[DFT-HSE06] HfO₂/SiO₂ bilayer on (001) silicon, O atom (bonded to 3 Hf at 2.08 to 2.16 Å; 4.3 Å into the amorphous HfO2 from the SiO2/HfO2 interface nearest the channel's upper face) in a stack (remark: one small model of the interface): intrinsic-atomic-orbital (IAO) charge of O (ground state) = -0.79 e
[DFT-HSE06] nitrided GeO2 on Ge(001), O atom (bonded to 2 Ge at 1.75 to 1.76 Å with an angle of 120°; 5.0 Å into the amorphous GeO2 from the interface) in a stack (remark: one small model of the interface): intrinsic-atomic-orbital (IAO) charge of O (ground state) = -0.84 e
[DFT-HSE06] SiO₂ on (001) silicon (model 3), O atom (bonded to 1 H at 0.96 Å and 1 Si at 1.61 Å with an angle of 121°; 5.3 Å into the amorphous SiO2 from the interface) in a stack (remark: one small model of the interface): intrinsic-atomic-orbital (IAO) charge of O (ground state) = -0.86 e
[DFT-HSE06] amorphous Al₂O₃ with an amorphous ZrO₂ overlayer, O atom (bonded to 4 Al at 1.85 to 1.91 Å; 4.5 Å from the defect's centre; 3.5 Å into the amorphous Al2O3 from the interface) at an O vacancy (charge +2; 5.2 Å into the amorphous Al2O3 from the interface) in a stack (remark: one small model of the interface; includes a wider rearrangement of the stack): intrinsic-atomic-orbital (IAO) charge of O (ground state) = -0.86 e
[DFT-HSE06] Al2O3 on As-terminated In0.5Ga0.5As(001), added O atom (bonded to 1 H at 0.99 Å, 1 Ga at 1.95 Å and 1 In at 2.25 Å; 4.9 Å into the In0.5Ga0.5As from the interface) at O on As's site with added H (charge 0; 4.4 Å into the In0.5Ga0.5As from the interface) in a stack (remark: one small model of the interface; the alloy is an ordered stand-in): intrinsic-atomic-orbital (IAO) charge of O (ground state) = -0.74 e
[DFT-HSE06] a-SiO₂/β-Ga₂O₃(-201), O atom (bonded to 3 Ga at 1.83 to 1.92 Å; 5.8 Å into the β-Ga2O3 from the interface) in a stack (remark: one small model of the interface): intrinsic-atomic-orbital (IAO) charge of O (ground state) = -0.76 e
[DFT-HSE06] SiO₂/Si₀.₇₅Ge₀.₂₅(001) system with the in-plane lattice parameter fixed to that of Si, O atom (bonded to 2 Si at 1.63 to 1.64 Å with an angle of 132°; 2.5 Å from the defect's centre; 2.8 Å into the amorphous SiO2 from the interface) at an O vacancy (charge 0; 2.7 Å into the amorphous SiO2 from the interface) in a stack (remark: one small model of the interface; the alloy is an ordered stand-in): intrinsic-atomic-orbital (IAO) charge of O (ground state) = -0.92 e
[DFT-HSE06] amorphous SiO2 on amorphous InGaZnO4 (model 2), O atom (bonded to 2 Si at 1.67 to 1.72 Å and 1 In at 2.28 Å; 4.9 Å from the defect's centre; 1.8 Å into the amorphous SiO2 from the interface) at an O vacancy (charge +2; 0.4 Å into the amorphous SiO2 from the interface) in a stack (remark: one small model of the interface; includes a wider rearrangement of the stack): intrinsic-atomic-orbital (IAO) charge of O (ground state) = -0.88 e